## gas-phase protolysis Hf(N(CH3)2)4 + (CH3)3CNH2 → Hf((CH3)3CNH)(N(CH3)2)3 + HN(CH3)2
PW6B95-D3(BJ)//ωB97X-D3(BJ) results
remark: the same calculation in ωB97M-V missed its lab check on transition metals' reaction enthalpies
ΔrH(298 K): -5.2 kJ mol⁻¹

## aqueous reaction HF + C6H10O3Si2 (SMILES O[Si](O)(O[SiH3])c1ccccc1) → SiH3(OH) + C6H7FO2Si (SMILES O[Si](O)(F)c1ccccc1), 1 M undissociated species in pure water, implicit solvent only
LC-ωPBE-D3(BJ)/SMD//B3LYP-D4 results
remark: checked against only a few measurements; the continuum hydrates HF too weakly
Gibbs free energy change for the reaction at 25 °C: -25.0 kJ mol⁻¹

## GaN (gallium(III) nitride), nearest-neighbor B_Ga–F_N pair, charge +1, spin 1/2, about C1 symmetry, nucleus: Ga with 4 N at 1.93 to 1.96 Å, 3.15 Å from the atom with the most spin
hybrid DFT (HSE06) results
remark: this charge is never the stable one; the isotropic part lacks core polarization
⁶⁹Ga isotropic hyperfine coupling: 87.6 MHz
anisotropic part (A∥ − a_iso)/2 of the ⁶⁹Ga hyperfine interaction: 3.57 MHz

## 2H-WSe2 (space group P63/mmc) with S replacing 2.08% of the Se atoms (6.7×10²⁰ cm⁻³), bulk layered material, ordered neutral dopants, lattice constants fixed at pristine r2SCAN+rVV10 values, SOC neglected
TASK on r2SCAN+rVV10 geometries results
remark: not checked against measurements
zone-folding-corrected conduction-band group velocity relative to the undoped band's, at the Fermi level that one electron per dopant would give: 0.99
spectral weight retained by the unfolded CB at the energy that one electron per dopant would fill it to: 99 %
S character of the conduction band at the Fermi level corresponding to one electron per dopant: 0.3 %
wavefunction weight of the undoped conduction band on the replaced atom, at the nominal Fermi level for one electron per impurity atom: 0.5 %